{"compound": "RhGa5", "space_group": "I4/mcm", "method": "r2SCAN meta-GGA", "Drude plasma frequency [eV]": 3.97, "root-mean-square Fermi velocity [×10⁵ m/s]": 5.16, "λ × ρ0 [×10⁻¹⁶ Ω m²]": 17.5, "smallest principal plasma frequency [eV]": 3.72, "maximum plasma energy ħω_p [eV]": 4.42, "best-axis ρλ [×10⁻¹⁶ Ω m²]": 13.9}
{"compound": "Pd2Pt5Al", "space_group": "I4/mmm", "method": "r2SCAN meta-GGA", "Drude plasma frequency [eV]": 4.44, "root-mean-square Fermi velocity [×10⁵ m/s]": 3.49, "λ × ρ0 [×10⁻¹⁶ Ω m²]": 10.5, "smallest principal plasma frequency [eV]": 2.48, "maximum plasma energy ħω_p [eV]": 5.14, "best-axis ρλ [×10⁻¹⁶ Ω m²]": 8.11}
{"compound": "La3Ni2In3", "space_group": "P-62m", "method": "r2SCAN meta-GGA", "Drude plasma frequency [eV]": 3.29, "root-mean-square Fermi velocity [×10⁵ m/s]": 3.74, "λ × ρ0 [×10⁻¹⁶ Ω m²]": 18.3, "smallest principal plasma frequency [eV]": 2.79, "maximum plasma energy ħω_p [eV]": 4.11, "best-axis ρλ [×10⁻¹⁶ Ω m²]": 11.3}
{"compound": "Lu2Os2Si2C", "space_group": "C2/m", "method": "r2SCAN meta-GGA", "Drude plasma frequency [eV]": 2.73, "root-mean-square Fermi velocity [×10⁵ m/s]": 4.19, "λ × ρ0 [×10⁻¹⁶ Ω m²]": 31.0, "smallest principal plasma frequency [eV]": 2.46, "maximum plasma energy ħω_p [eV]": 2.93, "best-axis ρλ [×10⁻¹⁶ Ω m²]": 29.4}
{"compound": "LaScTe2", "space_group": "R3m", "method": "r2SCAN+rVV10", "Drude plasma frequency [eV]": 1.79, "root-mean-square Fermi velocity [×10⁵ m/s]": 2.84, "λ × ρ0 [×10⁻¹⁶ Ω m²]": 47.4, "smallest principal plasma frequency [eV]": 1.59, "maximum plasma energy ħω_p [eV]": 1.88, "best-axis ρλ [×10⁻¹⁶ Ω m²]": 45.8}
{"compound": "Ca2Zn2Al", "space_group": "C2/m", "method": "r2SCAN meta-GGA", "Drude plasma frequency [eV]": 3.84, "root-mean-square Fermi velocity [×10⁵ m/s]": 4.98, "λ × ρ0 [×10⁻¹⁶ Ω m²]": 17.6, "smallest principal plasma frequency [eV]": 2.82, "maximum plasma energy ħω_p [eV]": 4.87, "best-axis ρλ [×10⁻¹⁶ Ω m²]": 11.1}
{"compound": "Mg2AgAuGa", "space_group": "P2_1/m", "method": "r2SCAN meta-GGA", "Drude plasma frequency [eV]": 5.63, "root-mean-square Fermi velocity [×10⁵ m/s]": 8.93, "λ × ρ0 [×10⁻¹⁶ Ω m²]": 14.8, "smallest principal plasma frequency [eV]": 4.45, "maximum plasma energy ħω_p [eV]": 6.56, "best-axis ρλ [×10⁻¹⁶ Ω m²]": 11.4}
{"compound": "Ni5Pd", "space_group": "Cmmm", "method": "r2SCAN meta-GGA", "Drude plasma frequency [eV]": 6.71, "root-mean-square Fermi velocity [×10⁵ m/s]": 4.00, "λ × ρ0 [×10⁻¹⁶ Ω m²]": 5.72, "smallest principal plasma frequency [eV]": 6.68, "maximum plasma energy ħω_p [eV]": 6.75, "best-axis ρλ [×10⁻¹⁶ Ω m²]": 5.55}